DFT results

V_N–Be_Al in wurtzite aluminum nitride (No. 186) (charge +1, spin 1/2, about Cs symmetry, nucleus: N with 4 Al at 1.83 to 1.93 Å, 3.13 Å from the atom with the most spin, mean of 2 alike) was studied in DD-PBE0 on HSE06 geometries, where its isotropic hyperfine parameter A_iso of ¹⁴N equals 5.04 MHz, its dipolar hyperfine coupling T of ¹⁴N (A∥ = A_iso + 2T) equals 1.38 MHz, its ¹⁴N nuclear quadrupole coupling constant equals 0.40 MHz and its ∫(ρ↑ − ρ↓) dV over the atom's Voronoi cell equals 0.027 electrons. Within DD-PBE0 on HSE06 geometries, Fe on Ga's site next to interstitial N in wurtzite GaN (P63mc) (charge +1, spin 5/2, about C1 symmetry, nucleus: N with 1 N at 1.25 Å, 1 Fe at 1.90 Å and 1 Ga at 1.91 Å, part of the defect, 1.9 Å from the atom with the most spin) (remark: a state with opposed spins is lower; not HSE06's ground state) is found to have an isotropic hyperfine parameter A_iso of ¹⁴N of 6.31 MHz, a dipolar hyperfine coupling T of ¹⁴N (A∥ = A_iso + 2T) of 6.72 MHz and a ∫(ρ↑ − ρ↓) dV over the atom's Voronoi cell of 0.444 electrons. Within DD-PBE0 on HSE06 geometries, Hᵢ–B_N in h-boron nitride (at the measured lattice, charge 0, spin 1/2, about Cs symmetry, nucleus: N with 3 B at 1.43 to 1.46 Å, 2.66 Å from the atom with the most spin, mean of 2 alike) is found to have an isotropic hyperfine parameter A_iso of ¹⁴N of 2.90 MHz, a dipolar hyperfine coupling T of ¹⁴N (A∥ = A_iso + 2T) of 1.67 MHz, a ¹⁴N nuclear quadrupole coupling constant of 0.44 MHz and a ∫(ρ↑ − ρ↓) dV over the atom's Voronoi cell of 0.020 electrons.